{"compound": "GaBAsSb", "space_group": "P3m1, no. 156", "method": "LDA", "lowest optical phonon frequency at Γ (imaginary shown as negative) [cm^-1]": 33.24}
{"compound": "cubic NbCaO3", "method": "PBE", "Hill-averaged Poisson ratio": 0.333, "longitudinal wave velocity of the polycrystalline aggregate [km/s]": 7.648, "transverse wave speed c_T in a polycrystalline solid [km/s]": 3.827, "Debye temperature derived from elastic moduli [K]": 542.9}